Calculated properties

Task: estimate the TM result for Sc4GaAlN6 in #38.
Answer: mean electron effective mass 0.31 electron masses

Q: What does r2SCAN-L give for NbOCl2Br in #12?
A: The mean electron effective mass is 1.24 electron masses.

Task: estimate the optB88-vdW result for NaAgGa2Te4 in #82.
Answer: mean electron effective mass 0.09 electron masses

Task: estimate the DFT (PBEsol) result for PbZn2CdSe2Te2 in Cm (remark: doubtful).
Answer: mean electron effective mass 0.48 electron masses

Q: What does PBEsol+D3(BJ) give for Mg2AsN3 in Cmc21?
A: The mean electron effective mass is 0.28 electron masses.

Task: estimate the mBJ result for Na3AsSe4 in #217.
Answer: mean electron effective mass 0.62 electron masses

Q: What does DFT-LDA give for Zn3AsI3 in #6?
A: The mean electron effective mass is 0.13 electron masses.

Task: estimate the DFT-LDA result for Ba2PCl in #166.
Answer: mean electron effective mass 0.40 electron masses

Task: estimate the r2SCAN meta-GGA result for Sc3InAlN5 in #160.
Answer: mean electron effective mass 0.50 electron masses

Task: estimate the AM05 result for CsLiTeO4 in #216.
Answer: mean electron effective mass 0.78 electron masses

Task: estimate the DFT (PBEsol) result for Ga2Se5 in I4/m.
Answer: mean electron effective mass 0.19 electron masses

Task: estimate the HSE06 hybrid DFT result for Sr2AuAs in #160.
Answer: mean electron effective mass 0.41 electron masses

Q: What does DFT-LDA give for MgHgZnTe3 in Pmm2?
A: The mean electron effective mass is 0.06 electron masses.

Q: What does BEEF-vdW give for Na2BaO2 in #164?
A: The mean electron effective mass is 0.38 electron masses.

Task: estimate the HLE17 result for NaIrS2 in #160.
Answer: mean electron effective mass 0.47 electron masses

Q: What does SG4 give for Y2C3N6 in C2/m?
A: The mean electron effective mass is 0.80 electron masses.